According to HSE06, Ba₃Mn₂PtO₉ (R3̄m) has a theoretical least direct gap of 3.18 eV and a theoretical band gap with spin-orbit coupling of 3.01 eV.
According to r2SCAN, CaZn₄Sn₃ (P4/mmm) has a resistivity times mean free path along worst axis of 27.6 ×10⁻¹⁶ Ω m².
According to r2SCAN, LaAg6Al2 (P4/mmm) has an absorption of a small sphere in water (400 to 700 nm) of 26 μm²/μm³ and an absorption of a small sphere in water (700 to 1350 nm) of 3.8 μm²/μm³.
At the r2SCAN level, Na₁₀O₃Cl₄ (I4/mmm) shows an energy above hull of 11 meV/atom, a cohesive energy of 3.13 eV/atom and a density of 2.21 g/cm³.